DFT results

## trigonal Fe5Ge (P-3m1, No. 164), (11-20) face, 8.0 Å film
PBEsol results
average nearest-neighbour interatomic distance: 2.395 Å
film thickness measured between the outermost atomic centers: 6.354 Å
smallest interatomic separation: 2.374 Å